Calculated properties

Formula & System & Theory & Remark & log10 uptake-rate ratio, Cu(111) over HfO$_2$, at 150 °C (lower bound) & log10 uptake-rate ratio, Cu(111) over HfO$_2$, at 250 °C (lower bound) & Orders of magnitude by which uptake on Cu(111) is faster than on HfO$_2$ at 150 °C, upper limit & Orders of magnitude by which uptake on Cu(111) is faster than on HfO$_2$ at 250 °C, upper limit \\
\hline
clean Cu(111) vs. amorphous HfO$_2$ with 6.7 OH/nm² & initial uptake of dichlorobis(cyclopentadienyl)hafnium after the inhibitor acetylacetone (enol) (100 Pa; a full layer wherever it stays), precursor pressure of 10 Pa & transition-state theory on rev-vdW-DF2//r²SCAN+rVV10 (no better than guessing on published processes) & this method missed its lab check on sticking probabilities; first steps on ideal surfaces, not a film's selectivity; one patch of a glass that a learned potential made; the limits are for a further step that takes 1 s or no time; this approach missed its lab check on selectivity; uptake on Cu(111) may be too low; uptake on HfO2 is rough & 14.1 & 9.8 & 21.0 & 16.8 \\